fluorine-passivated α-Al$_2$O$_3$(0001) with 10.2 fluorine atoms per nm², reaction Al* + F* + HBr(g) → AlBr* + HF(g) at a top Al atom (originally bonded to 3 F and 3 O), 1.37 nm² cell of a rebuilt version of the surface
functional: rev-vdW-DF2//r²SCAN+rVV10
remark: not checked against measurements; the surface has many rebuilt forms, and lower ones may exist
reaction energy for uptake of the ligand: -0.02 eV

amorphous phase of In-Ga-Zn-O with 1:1:2 cation stoichiometry, O atom (bonded to 1 Ga and 3 Zn; 2.50 Å from the defect) at an O vacancy with one H 2.2 Å away (charge -1; as H on metal; the missing O was bonded to 2 Ga and 1 Zn; the metals nearest to the vacant site are Ga at 1.6 Å, Zn at 1.7 Å, Ga at 2.7 Å, Zn at 3.1 Å and Zn at 3.2 Å)
functional: DFT-r2SCAN
remark: not checked against measurements; a learned potential made the glass; metals trap two of the electrons, and in HSE06 such forms are almost never as stable as charge +1; includes a lasting rearrangement of the glass; without the cell's charged background, about 0.2 eV higher per unit of positive charge; with the core hole its sign may differ
initial-state O 1s core-level shift (CLS) from the mean O binding energy in the defect-free film: 0.12 eV
O 1s BE shift (initial state only, same atom, defective minus pristine): -0.45 eV